Formula, Space group, System, Method, Remark, Result
added Ir atom in a-Ta3N5, -, "defect charge -1, E_F at mid-gap, mean over cells (lowest-energy site in each)", r2SCAN, not checked against measurements; a learned potential made the glass; charge or spin leaves the guest in some cells, solution energy with bulk iridium as the reference state 1.37 eV; solution energy relative to a free Ir atom -5.73 eV
WN, Pm-3m, "bound C–vacancy pair, with the vacancy on the N site,, C neighboring 4 W, incl. N vacancy formation, μ_C from CH4 with H2 as product, μ_N from pure N", RPBE on rescaled r²SCAN geometries, not checked against measurements, solution energy without ZPE correction 3.04 eV; solution energy including r2SCAN zero-point energy 2.52 eV
Mo3Si, Pm-3n, "substitutional Ga impurity at the Si site (Ga_Si), chemical potentials bounded by the elemental phases or spontaneous vacancy formation, competing compounds not considered", r2SCAN, not checked against measurements, "Ga impurity formation energy in the Mo-rich limit, referenced to bulk Ga -0.81 eV; Ga impurity formation energy in the Si-rich limit, referenced to bulk Ga 0.52 eV"
HfC, Fm-3m, substitutional Ir impurity at the C site (Ir_C), PBEsol on r²SCAN geometries, not checked against measurements, dissolution energy of Ir with bulk Ir and diamond as reference states 5.70 eV
non-crystalline Y2Si2O7, -, "one Ar atom, lowest-energy interstitial site of one cell, centre 2.52 Å from the nearest pristine host atom, shortest contact with the host Ar···O 2.70 Å", r²SCAN on r²SCAN+rVV10 geometries, not checked against measurements; a learned potential made the glass, E(host + dissolved gas) − E(host) − E(free gas) 0.71 eV
interstitial Cd atom in porous organosilicate glass (SiCOH) with two methyls per three Si atoms, -, "defect charge +2, E_F at mid-gap, mean over cells (lowest-energy site in each)", r2SCAN, not checked against measurements; the glass is a bond-switching model, solution energy with bulk cadmium as the reference state 3.87 eV; solution energy relative to a free Cd atom 2.80 eV
TaN, P-6m2, "I trapped at a vacancy of Ta, I next to 6 N and 8 Ta, including the vacancy's formation, I taken from HI with release of H2, removed Ta referred to the pure element", PBEsol on rescaled r²SCAN geometries, not checked against measurements, solution energy without ZPE correction 8.24 eV; solution energy including r2SCAN zero-point energy 8.26 eV
NbN, P-6m2, "substitutional Sn impurity at the Nb site (Sn_Nb), chemical potentials bounded by the elemental phases or spontaneous vacancy formation, competing compounds not considered", PBEsol on r²SCAN geometries, not checked against measurements, "Sn impurity formation energy in the Nb-rich limit, referenced to bulk Sn 5.00 eV; Sn impurity formation energy in the N-rich limit, referenced to bulk Sn 2.34 eV"
IrO2, P4_2/mnm, substitutional Sn impurity at the O site (Sn_O), r2SCAN, not checked against measurements, solution energy of Sn relative to bulk Sn and O2 6.27 eV
Re, P6_3/mmc, "N at an interstitial site (N_i), energetically preferred site, N with 6 neighboring Re, referenced to N2 gas", r2SCAN, this method missed its lab check on heats of solution, solution energy without ZPE correction 0.20 eV; ZPE-corrected solution energy 0.23 eV
IrSi, Pnma, "bound S–vacancy pair, with the vacancy on the Si site,, S coordinated by 6 Ir and 2 Si, vacancy formation energy included, S referenced to S2 gas and removed Si to elemental Si", r²SCAN+rVV10 on rescaled r²SCAN geometries, not checked against measurements, solution energy without ZPE correction 1.12 eV; solution energy including r2SCAN zero-point energy 1.15 eV
amorphous BN (sp²-bonded) containing one interstitial Ge atom, -, "defect charge +2, E_F at mid-gap, mean over cells (lowest-energy site in each)", PBEsol on r²SCAN geometries, not checked against measurements; the glass is a bond-switching model; the glass settled further in some cells, solution energy with bulk germanium as the reference state 0.69 eV; solution energy relative to a free Ge atom -3.46 eV
RhAl, Pm-3m, "Cu on Al's site, rich limits set by the pure elements or spontaneous vacancies, ignoring other compounds", optB86b-vdW on r²SCAN geometries, not checked against measurements, "Cu impurity formation energy in the Rh-rich limit, referenced to bulk Cu -0.71 eV; Cu impurity formation energy in the Al-rich limit, referenced to bulk Cu 1.02 eV"
single W atom inserted into an amorphous SiN:H network with 20 at.% H, -, "charge state 0, averaged over the lowest-energy site in each cell", DD-PBE0 on r²SCAN geometries, not checked against measurements; the glass is a bond-switching model, solution energy relative to a free W atom -5.19 eV
TaSi2, P6_222, "S at an interstitial site (S_i), lowest-energy site, S referenced to gas-phase S2", r²SCAN+rVV10 on rescaled r²SCAN geometries, not checked against measurements, solution energy without ZPE correction 4.46 eV; solution energy including r2SCAN zero-point energy 4.50 eV
Mo3Al, Pm-3n, "bound C–vacancy pair, with the vacancy on the Al site,, 6-fold Mo-coordinated C, relative to the defect-free host, chemical potentials of diamond and pure Al", PBEsol on rescaled r²SCAN geometries, not checked against measurements, solution energy without ZPE correction 4.25 eV
added Rh atom in a-Al3O3N, -, "defect charge +2, E_F at mid-gap, mean over cells (lowest-energy site in each)", DD-PBE0 on r²SCAN geometries, not checked against measurements; a learned potential made the glass, solution energy relative to a free Rh atom -1.58 eV
Ni2Al3, P-3m1, "substitutional Y impurity at the Al site (Y_Al), most favorable crystallographically distinct site", r2SCAN, not checked against measurements, "defect formation energy of dissolved Y, chemical potentials fixed by bulk Y and bulk Al 1.84 eV"
Ti2CN, I4_1/amd, "bound O–vacancy pair, with the vacancy on the N site,, O neighboring 6 Ti, incl. N vacancy formation, μ_O from H2O with H2 as product, μ_N from pure N", r2SCAN, not checked against measurements, solution energy without ZPE correction 0.52 eV; ZPE-corrected solution energy 0.28 eV
an extra Ni atom in amorphous Si2N2O, -, "charge 0, mean over cells' lowest sites", DD-PBE0 on r²SCAN geometries, not checked against measurements; a learned potential made the glass, solution energy relative to a free Ni atom -2.08 eV
Ta4N3, I4/mmm, "Na at an interstitial site (Na_i), defect rock salt, vacancies ordered", PBEsol on r²SCAN geometries, not checked against measurements, E_sol(Na) vs. bulk Na 8.68 eV
W2C, P-31m, "Zn on C's site, the lowest of the inequivalent sites", optB86b-vdW on r²SCAN geometries, not checked against measurements, dissolution energy of Zn with bulk Zn and diamond as reference states 4.18 eV
NiSi2, Fm-3m, "substitutional Ca impurity at the Ni site (Ca_Ni), chemical potentials bounded by the elemental phases or spontaneous vacancy formation, competing compounds not considered", PBEsol on r²SCAN geometries, not checked against measurements, "Ca impurity formation energy in the Ni-rich limit, referenced to bulk Ca 5.42 eV; Ca impurity formation energy in the Si-rich limit, referenced to bulk Ca 4.07 eV"
an extra La atom in amorphous Ta4N, -, "relaxed from the largest voids, mean over sites", RPBE on r²SCAN geometries, not checked against measurements; a learned potential made the glass, solution energy with bulk lanthanum as the reference state 2.07 eV
Ta2C, P-3m1, "bound B–vacancy pair, with the vacancy on the C site,, B with 6 Ta neighbors, incl. vacancy formation, μ_B from α-B, μ_C from elemental C", RPBE on rescaled r²SCAN geometries, not checked against measurements, solution energy without ZPE correction 0.61 eV
added W atom in a-LaAlO3, -, "charge state 0, averaged over the lowest-energy site in each cell", DD-PBE0 on r²SCAN geometries, not checked against measurements; a learned potential made the glass, solution energy relative to a free W atom -2.37 eV
added Au atom in a-HfSiO4, -, "defect charge +3, E_F at mid-gap, mean over cells (lowest-energy site in each)", r2SCAN, not checked against measurements; a learned potential made the glass, solution energy with bulk gold as the reference state 5.85 eV; solution energy relative to a free Au atom 2.43 eV
AuAl2, Fm-3m, "bound He–vacancy pair, with the vacancy on the Au site,, 8 Al and 5 Au around He, counting the energy to form the vacancy, He dissolved from its own gas, removed Au placed in a pure Au reservoir", r2SCAN, not checked against measurements; a site further from the vacancy may bind it more, solution energy without ZPE correction 4.25 eV; ZPE-corrected solution energy 4.35 eV
non-crystalline SnO2, -, "one He atom, lowest-energy interstitial site of one cell, centre 2.34 Å from the nearest pristine host atom, shortest contact with the host He···O 2.39 Å", r²SCAN+rVV10, not checked against measurements; a learned potential made the glass, E(host + dissolved gas) − E(host) − E(free gas) 0.27 eV; change in zero-point energy on dissolution 0.06 eV
added Rh atom in a-ZnSnO3, -, "defect charge -1, E_F at mid-gap, mean over cells (lowest-energy site in each)", r2SCAN, not checked against measurements; a learned potential made the glass; charge or spin leaves the guest in some cells, solution energy with bulk rhodium as the reference state 2.60 eV; solution energy relative to a free Rh atom -2.81 eV
added Pt atom in a-Ti38B25N37, -, "relaxed from the largest voids, site-averaged", PBEsol on r²SCAN geometries, not checked against measurements; a learned potential made the glass, solution energy with bulk platinum as the reference state 0.39 eV
non-crystalline As2Se3, -, "one He atom, lowest-energy interstitial site of one cell, centre 2.81 Å from the nearest pristine host atom, shortest contact with the host He···Se 3.12 Å", r²SCAN on r²SCAN+rVV10 geometries, not checked against measurements; a learned potential made the glass, E(host + dissolved gas) − E(host) − E(free gas) 0.08 eV